First-principles data

Mo [Im-3m], H-H pair (interstitial H), 108-site supercell, 2.20 Å apart, sharing 2 host neighbours, each H beside 4 Mo by RPBE on rescaled r2SCAN geometries (remark: not checked against measurements) -> Eb (positive if bound) 0.029 eV
ruthenium [P6₃/mmc, hexagonal], pair of substitutional manganese (replacing ruthenium) and interstitial nitrogen atoms, 96-site supercell, 3.35 Å apart, sharing 3 host neighbours, N beside 6 Ru by PBEsol on rescaled r2SCAN geometries (remark: not checked against measurements; the functionals find different magnetic states) -> Eb (positive if bound) 0.084 eV